First-principles data

| Compound | Case | Method | Remark | Carbon-13 contact hyperfine coupling [MHz] | Anisotropic ¹³C HFC A_aniso (A∥ = A_iso + 2A_aniso) [MHz] | Voronoi spin population of the atom [electrons] | Site-projected net spin of s character (PAW sphere) [electrons] | p-projected spin magnetization within the atom's PAW sphere [electrons] |
|---|---|---|---|---|---|---|---|---|
| 4H-SiC | boron substitutional on carbon, 4H polytype, charge +1, spin 1, on the quasi-cubic site of C, about Cs symmetry, nucleus: C with 4 Si at 1.89 to 1.90 Å, 3.08 Å from the atom with the most spin, mean of 2 alike | HSE06 hybrid DFT | the ground state is unsure | 6.46 | 5.16 | 0.105 | 0.004 | 0.065 |